{"compound": "tetragonal CaAu2Zn4", "space_group": "P42/mnm", "method": "r²SCAN", "spectral width of the hyperbolic regime [eV]": 0.00, "average interband contribution to Im(ε) in the 800–2500 nm range": 39}
{"compound": "monoclinic K3IrCl6", "space_group": "P21/c", "method": "r2SCAN+rVV10", "average K Bader charge [e]": 0.86, "average Ir Bader charge [e]": 1.05, "average Cl Bader charge [e]": -0.61}
{"compound": "monoclinic CsCdRuBr6", "space_group": "C2", "method": "r2SCAN+rVV10", "E_above_hull [meV/atom]": 70, "cohesive energy (E_coh) [eV atom⁻¹]": 2.91, "crystal density [g/cm^3]": 4.23}
{"compound": "monoclinic LiBa2GaSe4", "space_group": "P21/m", "method": "r2SCAN+rVV10", "electric field gradient (EFG) V_zz at lithium nuclei [×10²¹ V/m²]": -0.115, "EFG asymmetry parameter η at the Li site": 0.07, "absolute value of eQV_zz/h at the lithium nucleus [MHz]": 0.111, "highest-frequency Li NQR line [MHz]": 0.055, "electric field gradient (EFG) V_zz at gallium nuclei [×10²¹ V/m²]": 1.26, "EFG asymmetry parameter η at the Ga site": 0.59}
{"compound": "orthorhombic YIrB4", "space_group": "Cmmm", "method": "r²SCAN", "density of states at the Fermi level [per eV per atom]": 0.18}
{"compound": "tetragonal ordered Y3In0.5Al0.5", "space_group": "P4/mmm", "method": "r²SCAN", "net magnetization [Bohr magnetons per atom]": 0.40}
{"compound": "Y6RuCl10", "space_group": "P-1", "method": "r2SCAN+rVV10", "mean atomic volume [Å³/atom]": 27.1}
{"compound": "rhombohedral VBSe3", "space_group": "R-3", "method": "r2SCAN+rVV10", "net magnetization [Bohr magnetons per atom]": 0.22}
{"compound": "tetragonal Sr2YPt4Ge3", "space_group": "P-4m2", "method": "r²SCAN", "reflectance at 450 nm [%]": 43, "reflectance at 550 nm [%]": 47, "reflectance at 633 nm [%]": 43, "reflectance at 650 nm [%]": 43}
{"compound": "rhombohedral La2ScAl3", "space_group": "R-3m", "method": "r²SCAN", "density of states at the Fermi level [per eV per atom]": 0.47}
{"compound": "orthorhombic CsK2NpO5", "space_group": "Immm", "method": "r²SCAN", "NN Np–O separation [Å]": 1.94, "NN K–O separation [Å]": 2.70, "NN Cs–O separation [Å]": 3.23}
{"compound": "hexagonal ZnGa6Al2", "space_group": "P-6m2", "method": "r²SCAN", "imaginary part of the interband dielectric function at 3 eV": 3.1, "imaginary part of the interband dielectric function at 5 eV": 0.91}
{"compound": "monoclinic ethylenediammonium tetrachlorocadmate", "space_group": "P21/c", "method": "r2SCAN+rVV10", "incompressibility [GPa]": 29}
{"compound": "orthorhombic ordered Ta0.25Nb0.75C", "space_group": "Cmmm", "method": "r²SCAN", "NN Ta–C separation [Å]": 2.22, "NN Nb–C separation [Å]": 2.24}
{"compound": "hexagonal Zr3GeN2", "space_group": "P63/mmc", "method": "HSE", "calculated band gap [eV]": 0.00}
{"compound": "tetragonal V2CuAu", "space_group": "P4mm", "method": "r²SCAN", "degree of spin polarisation at the Fermi energy [%]": 7}
{"compound": "CaBiCrO5", "space_group": "P21/c", "method": "r2SCAN+U", "electron m* (∥ b) [m_0]": 4.2, "electron effective mass m_e* at 2° to [101] [m_0]": 9.1, "electron effective mass m_e* at 18° to [10−1] [m_0]": 16}
{"compound": "tetragonal Ca2Ni4Ge3Sb", "space_group": "P-4m2", "method": "r²SCAN", "ħω_p [eV]": 4.51, "rms band velocity at the Fermi level [×10⁵ m/s]": 5.14, "ρλ [×10⁻¹⁶ Ω m²]": 12.9, "lowest plasma frequency ω_p [eV]": 2.45, "largest principal value of ω_p [eV]": 5.25, "resistivity × MFP along the best axis [×10⁻¹⁶ Ω m²]": 9.47}
{"compound": "cubic Li15Si4", "space_group": "I-43d", "method": "r²SCAN", "C_abs/V of a small sphere in water (400–700 nm) [μm²/μm³]": 17, "C_abs/V of a small sphere in water (700–1350 nm) [μm²/μm³]": 5.6}
{"compound": "monoclinic K2SnCl4F2", "space_group": "C2/m", "method": "r2SCAN+rVV10 shifted to the HSE06 gap", "refractive index for 589 nm light polarised at an angle of 10° to the a-axis": 1.60, "refractive index along the b axis at 589 nm": 1.69, "589 nm refractive index for polarization 52° off the c-axis": 1.69}
{"compound": "monoclinic K2Cr2GeSe6", "space_group": "C2/m", "method": "r2SCAN+rVV10", "site-averaged Cr spin moment (incl. induced contributions) [μB]": 3}
{"compound": "triclinic C13H13NO4", "space_group": "P-1", "method": "r2SCAN+rVV10", "NN H–O separation [Å]": 0.99, "NN H–N separation [Å]": 1.07, "NN C–H separation [Å]": 1.08, "NN C–O separation [Å]": 1.26, "shortest C–C distance [Å]": 1.38}
{"compound": "hexagonal Sc3CoAl3Si2", "space_group": "P-62m", "method": "r²SCAN", "C_abs/V of a small sphere in water (400–700 nm) [μm²/μm³]": 11, "C_abs/V of a small sphere in water (700–1350 nm) [μm²/μm³]": 3.7}
{"compound": "tetragonal La5Pt2Ag", "space_group": "I4/mcm", "method": "r²SCAN", "remark": "metallic, and in good metals electrons carry most of the heat", "ratio of bulk to shear moduli (K/G)": 6.03, "longitudinal wave speed c_L [km/s]": 2.56, "v_t [km/s]": 0.94, "average acoustic velocity [km/s]": 1.07, "characteristic Debye temperature Θ [K]": 103, "κ_min [W/(m K)]": 0.26}